Computed values

zinc blende GaN with compensating vacancies on 4.17% of the cation sites and compensating vacancies on 4.17% of the N sites (stress-free, Ga46N46 cell) was studied in r2SCAN+rVV10 (remark: not checked against measurements), where its energy relative to the wurtzite phase equals 27.2 meV per formula unit. Ce on Al's site in α-Al2O3 [R-3c] (charge +1, no free-carrier scattering, 1e20 defects/cm³, averaged over directions) was studied in HSE06 (partly with r2SCAN force constants) + T-matrix and Boltzmann transport (remark: the same calculation in r2SCAN missed its lab check on dopants that give free carriers; may not be converged in the phonon mesh), where its lattice thermal conductivity at 300 K (with only the defect's mass change) equals 27.9 W/(m K). Within r2SCAN on r2SCAN+rVV10 geometries, a Si atom (bonded to 3 Cl and Si) of intact adsorbed Si2Cl6 on pristine (001) facet of C54-type TiSi₂ (at a coverage of 0.64/nm²) (remark: the thin slab distorts; the surface is metastable, as it has a lower form; partly dissociated, with a bond stretched by over 18%; at best metastable, as a reacted form is lower; a bond of the surface opens) is found to have a Bader charge of Si (ground state) of 1.92 e, a Bader charge of Si (with the core hole, counting its charge) of 1.15 e and an adsorbate's gain of Bader electrons with the core hole (which overstates the charge transfer) of 0.93. Within HSE06//r2SCAN+rVV10, the (101̄0) surface of wurtzite ZnO with 0.7 HBr per nm² adsorbed on the bare surface (simulation cell with a 1.34 nm² cross-section parallel to the surface) is found to have a highest occupied level of the slab (relative to vacuum) of -6.86 eV and a lowest unoccupied level of the slab (relative to vacuum) of -4.30 eV. Within r2SCAN+rVV10, initially bare Rh(100), after adsorbing 13.9 O per nm² (1.15 nm² cell) (remark: a rebuilt layer, which a real surface needn't reach; from a provisional projection; its electronic state is in doubt) is found to have a mean O-Rh ICOHP (added O bonded to 3 Rh) of -3.26 eV and a mean O-Rh bond order ICOBI (added O bonded to 3 Rh) of 0.46. Within optB88-vdW//r2SCAN+rVV10, the reaction [C6H5N]H* + HfCl4 → [C6H5N]HfCl3* + HCl at a full inhibitor layer of aniline (bound by aniline + OH* → C6H6N* + H2O; 2.3 per nm²), less one molecule per cell, on hydroxylated m-ZrO₂(1̄11) with 4.5 bridging OH/nm² (cell footprint 1.33 nm²) (remark: not checked against measurements; a higher saddle may lie on the way; from a constrained structure, not a true saddle) is found to have a transition-state energy (relative to the separated reactants) of -1.17 eV and an activation barrier (from the adsorbed state) of 1.53 eV. Within rev-vdW-DF2 on r2SCAN+rVV10 geometries, Pb adatom on free-standing 1L 1H-MoS₂ with one V_Mo point defect (remark: the same calculation in r2SCAN+rVV10 missed its lab check) is found to have a binding energy (at its deepest site, against the free atom, positive if bound) of 3.86 eV, an energy relative to the free atom (at the transition state for passing through) of -2.64 eV, an energy relative to an adatom on the pristine sheet (at its deepest site) of -2.70 eV and an energy relative to an adatom on the pristine sheet (at the transition state for passing through) of -1.47 eV. the reaction SnCl₄(thf)(g) + e⁻ → SnCl₄⁻(g) + THF(g) (thf: tetrahydrofuran) was studied in ωB97M-V//ωB97X-D3(BJ) (remark: not checked against measurements), where its thermochemical threshold energy at 0 K equals -1.85 eV. Within HSE06-D3(BJ) on r2SCAN+rVV10 geometries, a bilayer of WSSe (S-W-Se from the bottom) on MoSe2 sliding from AbA BcB to AbA CaC stacking (sites lettered from the bottom, anions in capitals, strained to a common lattice) (remark: not checked against measurements) is found to have a change in the electrostatic potential step (vacuum above minus below) of 104.3 mV and a switchable 2D polarization (half the magnitude of the change in the vertical dipole per area) of 0.462 pC/m. Within r2SCAN on r2SCAN+rVV10 geometries, an m-HfO₂ (1̄11) slab in vacuum (P21/c, 6 cation layers) (clean surfaces, 2 Gd substituting for Hf and 1 O vacancy per 44 Å² cell, dopants in the surface cation layer) (remark: the same calculation in r2SCAN+rVV10 missed its lab check) is found to have a segregation energy from the film's middle (negative if favorable) of -1.256 eV per Gd. Within ωB97M-V//PBE0-D3(BJ), the gas-phase reaction AlBr2I → AlBr2 + I (remark: not checked against measurements) is found to have a reaction enthalpy at 298 K of 321.6 kJ/mol. Within HISS, an intact O₂ molecule in the interstitial space of amorphous In–Ga–Zn oxide (In/Ga/Zn = 3/1/1) (void-adjacent site where it sits as triplet O₂ in charge state 0, neither O bonded to a metal, EF at the CBM, relative to O₂ gas) (remark: a learned potential made the glass; not checked against measurements, and a related check on crystals missed; without dispersion; one site in one model) is found to have a formation energy (charge -2) of -0.30 eV. Within r2SCAN+rVV10//rev-vdW-DF2, an adlayer of acac on Si-terminated CoSi2(111) (1.49 nm² cell, acac: acetylacetonate) (remark: not checked against measurements; the surface itself rearranges; a forced packing, past saturation) is found to have a mean formation energy per adsorbate (6.1 per nm², against CH4(g), H2O(g) and H2(g)) of 6.44 eV. Within HSE06 on r2SCAN geometries, an H atom (of a hydroxyl; nearest O at 0.973 and 2.07 Å; its O has Zn at 1.94 Å (which has 4 O), Zn at 2.03 Å (4 O), In at 2.43 Å (6 O)) at interstitial H (charge -1; as a hydroxyl; nearest metals Zn at 2.3 Å, In at 2.5 Å, Zn at 2.5 Å, In at 2.6 Å and Ga at 2.7 Å) in amorphous 2:1:2 indium-gallium-zinc oxide (remark: such values missed their lab check, which had only other elements; a learned potential made the glass; it may ionize in a larger cell; metals trap two of the electrons, and in HSE06 such forms are almost never as stable as charge +1; includes a lasting rearrangement of the glass) is found to have a quadrupole coupling C_Q of ²H of 0.268 MHz and a field-gradient asymmetry η of 0.01. Interstitial Zr in Al3Zr [Pm-3m] (in an open site, not as a dumbbell, lowest such form found) was studied in RPBE + dilute-defect thermodynamics (remark: not checked against measurements), where its effective (Arrhenius) formation energy at 300 °C (stoichiometric crystal) equals 3.15 eV, its effective (Arrhenius) formation energy at 300 °C (0.2 at.% excess Al) equals 3.73 eV and its effective (Arrhenius) formation energy at 300 °C (0.2 at.% excess Zr) equals 2.57 eV. Within PBE0-D3(BJ)//ωB97X-D3(BJ), the gas-phase dissociative electron attachment e⁻ + SiHMe(OEt) → SiHMe⁻ + OEt (remark: not checked against measurements; a structure keeps a stray imaginary mode) is found to have a thermochemical threshold energy at 0 K of 2.90 eV.